Computed values

Calculations on BaCaMg2In2 [P-3m1] with DFT (r2SCAN) yield a mean Ba Bader volume of 33.4 Å3, a mean Ca Bader volume of 15.9 Å3, a mean Mg Bader volume of 13.1 Å3 and a mean In Bader volume of 56.2 Å3.
With r2SCAN+rVV10, we obtain for BaCaGeSe4 [P21/m] an electron DOS mass mde of 0.91 m₀, an effective density of states for electrons at T = 300 K of 2.2e+19 per cm³, an energy separation to the next conduction band of 0.11 eV, a hole eff. mass of 0.69 m₀, an effective hole mass for density of states calculations of 1.1 m₀ and an effective density of states in the valence band at 300 K of 2.9e+19 per cm³.
Calculations on CsRhF6 [No. 148] with DFT (r2SCAN) yield a net magnetization of 0.0 μ_B/atom.
Calculations on TmAc2ScS6 [No. 14] with DFT (r2SCAN) yield a ΔHf of -2.5 eV/atom.